DFT results

Ge2 Nb1 O8 Zr1 [No. 119] was studied in r2SCAN+rVV10, where its volume equals 11.7 Å³/atom.